Computed values

At the r²SCAN with HSE06 band edges level, N on Se's site in marcasite-type FeSe2 (Pnnm) (remark: further charges may be stable) shows a no. of unpaired e⁻ (charge +1) of 0.00, a no. of unpaired e⁻ (charge 0) of 1 and a no. of unpaired e⁻ (charge -1) of 0.00.
At the r²SCAN with HSE06 band edges level, a K dopant on a Ba site in rhombohedral barium arsenate (Ba₃(AsO₄)₂) (No. 166) (Wyckoff site 6c, atomic coordinates 0, 0, 0.21) (remark: further charges may be stable) shows a no. of unpaired e⁻ (charge 0) of 1 and a no. of unpaired e⁻ (charge -1) of 0.00.
At the r²SCAN+rVV10 with HSE06 band edges level, a Li dopant on a Cd site in orthorhombic Cd₃SeS₂ (No. 43) (site 16b, x/a = 0.01, y/b = 0.42, z/c = 0.51) (remark: further charges may be stable) shows a no. of unpaired e⁻ (charge 0) of 1 and a no. of unpaired e⁻ (charge -1) of 0.00.
At the r²SCAN+rVV10 with HSE06 band edges level, a F dopant on a S site in rhombohedral Ga₂MgSe₂S₂ (No. 166) shows a no. of unpaired e⁻ (charge +1) of 0.00, a no. of unpaired e⁻ (charge 0) of 1 and a no. of unpaired e⁻ (charge -1) of 0.00.
According to r²SCAN with HSE06 band edges, a F dopant on an O site in orthorhombic barium tetratitanate (BaTi₄O₉) (No. 59) (Wyck. 4e, frac. coords [0.25, 0.6, 0.94]) (remark: further charges may be stable) has a no. of unpaired e⁻ (charge +1) of 0.00 and a no. of unpaired e⁻ (charge 0) of 1.
According to r²SCAN+rVV10 with HSE06 band edges, the As self-interstitial in tetragonal ordered InAs₀.₅P₀.₅ (No. 122) has a no. of unpaired e⁻ (charge +1) of 0.00 and a no. of unpaired e⁻ (charge 0) of 1.
At the r²SCAN with HSE06 band edges level, the Y vacancy in monoclinic YAM (Wyck. 4e, frac. coords [0.34, 0.13, 0.94]) (remark: further charges may be stable) shows a no. of unpaired e⁻ (charge +2) of 1, a no. of unpaired e⁻ (charge +1) of 0.00, a no. of unpaired e⁻ (charge -2) of 1 and a no. of unpaired e⁻ (charge -3) of 0.00.
According to r²SCAN+rVV10 with HSE06 band edges, a Mo dopant on a Nb site in cubic gold niobium telluride (Au₃NbTe₄) (No. 215) has a no. of unpaired e⁻ (charge +1) of 0.00, a no. of unpaired e⁻ (charge 0) of 1 and a no. of unpaired e⁻ (charge -1) of 2.
At the r²SCAN+rVV10 with HSE06 band edges level, a N dopant on a Se site in monoclinic AgRb₂As₃Se₆ (No. 14) (Wyck. 4e, frac. coords [0.22, 0.11, 0.92]) (remark: further charges may be stable) shows a no. of unpaired e⁻ (charge 0) of 1 and a no. of unpaired e⁻ (charge -1) of 0.00.
According to r²SCAN+rVV10 with HSE06 band edges, the Se vacancy in monoclinic GeAsSe (No. 12) has a no. of unpaired e⁻ (charge 0) of 0.00 and a no. of unpaired e⁻ (charge -1) of 1.
According to r²SCAN with HSE06 band edges, Be vacancy in ZnBeSe2 (I-42d) (remark: further charges may be stable) has a no. of unpaired e⁻ (charge -1) of 1 and a no. of unpaired e⁻ (charge -2) of 0.00.
According to r²SCAN with HSE06 band edges, Li on Sr's site in Sr2O(CN2) (R-3m) (remark: further charges may be stable) has a no. of unpaired e⁻ (charge 0) of 1 and a no. of unpaired e⁻ (charge -1) of 0.00.
At the r²SCAN with HSE06 band edges level, the S self-interstitial in trigonal silver scandium sulfide (AgScS₂) (No. 164) shows a no. of unpaired e⁻ (charge +2) of 2, a no. of unpaired e⁻ (charge +1) of 1, a no. of unpaired e⁻ (charge 0) of 0.00 and a no. of unpaired e⁻ (charge -2) of 0.00.
According to r²SCAN with HSE06 band edges, Ir on Ge's site in zinc-blende GeSi (F-43m) has a no. of unpaired e⁻ (charge +1) of 0.00, a no. of unpaired e⁻ (charge 0) of 1 and a no. of unpaired e⁻ (charge -1) of 0.00.
At the r²SCAN with HSE06 band edges level, the O vacancy in KTP-type potassium germanyl phosphate (position 4a, x/a = 0.23, y/b = 0.55, z/c = 0.69) shows a no. of unpaired e⁻ (charge +2) of 0.00, a no. of unpaired e⁻ (charge 0) of 0.00, a no. of unpaired e⁻ (charge -1) of 1 and a no. of unpaired e⁻ (charge -2) of 0.00.
At the r²SCAN with HSE06 band edges level, Li on Mg's site in CaMgP2O7 (P-1) (remark: further charges may be stable) shows a no. of unpaired e⁻ (charge 0) of 1 and a no. of unpaired e⁻ (charge -1) of 0.00.
According to r²SCAN+rVV10 with HSE06 band edges, a P dopant on a Se site in triclinic arsenic triselenide (As₂Se₃) (No. 2) (Wyckoff 2i, at 0.23 0.38 0.24 in direct coordinates) has a no. of unpaired e⁻ (charge +1) of 0.00, a no. of unpaired e⁻ (charge 0) of 1 and a no. of unpaired e⁻ (charge -1) of 0.00.
At the r²SCAN with HSE06 band edges level, Sn vacancy in rutile SnO2 (P42/mnm) shows a no. of unpaired e⁻ (charge +4) of 0.00, a no. of unpaired e⁻ (charge +2) of 0.00, a no. of unpaired e⁻ (charge +1) of 1, a no. of unpaired e⁻ (charge 0) of 0.00, a no. of unpaired e⁻ (charge -2) of 2 and a no. of unpaired e⁻ (charge -3) of 1.
At the r²SCAN with HSE06 band edges level, the Hg vacancy in tetragonal silver mercury gallium sulfide (AgHg₂GaS₄) (No. 121) (remark: further charges may be stable) shows a no. of unpaired e⁻ (charge +4) of 0.00, a no. of unpaired e⁻ (charge +2) of 0.00, a no. of unpaired e⁻ (charge -1) of 1 and a no. of unpaired e⁻ (charge -2) of 0.00.
At the r²SCAN with HSE06 band edges level, a Nb dopant on a Si site in orthorhombic ZnSiAsP (No. 24) shows a no. of unpaired e⁻ (charge +1) of 0.00, a no. of unpaired e⁻ (charge 0) of 1 and a no. of unpaired e⁻ (charge -1) of 2.
At the r²SCAN with HSE06 band edges level, the Se vacancy in monoclinic AlCuTeSe (No. 9) shows a no. of unpaired e⁻ (charge +2) of 0.00, a no. of unpaired e⁻ (charge 0) of 0.00, a no. of unpaired e⁻ (charge -1) of 1 and a no. of unpaired e⁻ (charge -2) of 0.00.
At the r²SCAN with HSE06 band edges level, Te on F's site in SrCuTeF (P4/nmm) shows a no. of unpaired e⁻ (charge 0) of 1 and a no. of unpaired e⁻ (charge -1) of 0.00.
At the r²SCAN with HSE06 band edges level, a Pb dopant on a Bi site in cubic bismuth aluminum oxide (Bi₃Al₅O₁₂) (No. 230) shows a no. of unpaired e⁻ (charge +1) of 0.00, a no. of unpaired e⁻ (charge 0) of 1 and a no. of unpaired e⁻ (charge -1) of 0.00.
At the r²SCAN with HSE06 band edges level, an Al dopant on a Ge site in rhombohedral CaGeB₂O₆ (No. 148) (remark: further charges may be stable) shows a no. of unpaired e⁻ (charge 0) of 1 and a no. of unpaired e⁻ (charge -1) of 0.00.
At the r²SCAN with HSE06 band edges level, Ti vacancy in Li2Ti6O13 (C2/m) (site 4i at 0.23 0 0.77) (remark: further charges may be stable) shows a no. of unpaired e⁻ (charge +4) of 2, a no. of unpaired e⁻ (charge +3) of 3, a no. of unpaired e⁻ (charge +2) of 2, a no. of unpaired e⁻ (charge -1) of 1 and a no. of unpaired e⁻ (charge -4) of 0.00.
At the r²SCAN with HSE06 band edges level, a S-on-Cd antisite defect in monoclinic magnesium cadmium sulfide (Mg₅CdS₆) (No. 12) (remark: further charges may be stable) shows a no. of unpaired e⁻ (charge +2) of 0.00, a no. of unpaired e⁻ (charge +1) of 1, a no. of unpaired e⁻ (charge 0) of 0.00 and a no. of unpaired e⁻ (charge -2) of 0.00.
According to r²SCAN with HSE06 band edges, interstitial Ga in GaVO4 (Cmcm) has a no. of unpaired e⁻ (charge +3) of 0.00, a no. of unpaired e⁻ (charge +2) of 1, a no. of unpaired e⁻ (charge +1) of 2 and a no. of unpaired e⁻ (charge 0) of 1.
According to r²SCAN with HSE06 band edges, an O dopant on a N site in monoclinic strontium thiocyanate (Sr(SCN)₂) (No. 15) has a no. of unpaired e⁻ (charge +1) of 0.00, a no. of unpaired e⁻ (charge 0) of 1 and a no. of unpaired e⁻ (charge -1) of 0.00.
At the r²SCAN with HSE06 band edges level, an Al dopant on a Si site in monoclinic lutetium pyrosilicate (Lu₂Si₂O₇) (No. 12) shows a no. of unpaired e⁻ (charge +2) of 1, a no. of unpaired e⁻ (charge +1) of 0.00, a no. of unpaired e⁻ (charge 0) of 1 and a no. of unpaired e⁻ (charge -1) of 0.00.
At the r²SCAN with HSE06 band edges level, O vacancy in Ba3Al4O9 (P-1) (site 2i at 0.04 0.79 0.37) (remark: further charges may be stable) shows a no. of unpaired e⁻ (charge +2) of 0.00, a no. of unpaired e⁻ (charge +1) of 1 and a no. of unpaired e⁻ (charge 0) of 0.00.
At the r²SCAN+rVV10 with HSE06 band edges level, N on Te's site in BaPdTe (I41md) shows a no. of unpaired e⁻ (charge 0) of 1 and a no. of unpaired e⁻ (charge -1) of 0.00.
According to r²SCAN+rVV10 with HSE06 band edges, Al vacancy in CuAlBr4 (P-42c) (remark: further charges may be stable) has a no. of unpaired e⁻ (charge +1) of 0.00, a no. of unpaired e⁻ (charge -1) of 2, a no. of unpaired e⁻ (charge -2) of 1 and a no. of unpaired e⁻ (charge -3) of 0.00.